- MnCa₅P₄ (space group No. 8), neutral Mn-on-Ca antisite defect (Mn_{Ca}) (site 3 of 5), 30-atom supercell: r2SCAN meta-GGA (remark: not the ground state) cell spin magnetic moment 20 μB, largest local magnetic moment (spin contribution) 4.529 μB
- VBa₂N₃ (space group No. 64), Ge atom occupying a N lattice site (Ge_{N}) (site 2 of 3), 1 out of 12: DFT-LDA (remark: doubtful: the moment doesn't fit the electron count, so bands are partly filled on this k-mesh) cell spin magnetic moment 0.658 μB, largest local magnetic moment (spin contribution) 0.090 μB